First-principles data

Y3Co2Zn (P4/mmm), (110) surface, 4.7 Å film by mBEEF -> D(E) averaged from about 0.2 eV below to about 0.2 eV above E_F 0.990 states/eV per atom, spin polarization near the Fermi level -33.26 %, maximum site-projected spin moment 1.286 μB
Mn₃Co₅Ni₂ (P4/mmm) by DFT-HSE06 (remark: not the ground state) -> D(E) averaged from about 0.2 eV below to about 0.2 eV above E_F 0.289 states/eV per atom, spin polarization near the Fermi level -31.64 %, maximum site-projected spin moment 3.829 μB